{"formula": "low-cristobalite SiO2(101) surface with 4.9 Cl per 100 Å²", "case": "etch step (*O)3SiCl + HF(g) → (*O)2SiClF + *OH (HF breaking the Si-O back bond), simulation cell of 1.63 nm²", "xc": "r²SCAN+rVV10", "Si-F distance at the transition state (a bond that the reaction forms) [Å]": 1.87, "O-H distance at the transition state (a bond that the reaction forms) [Å]": 1.12, "scissile F–H bond length in the transition structure [Å]": 1.25, "scissile Si–O bond length in the transition structure [Å]": 1.78, "lower limit of the transition-state imaginary vibrational frequency [cm-1]": 594}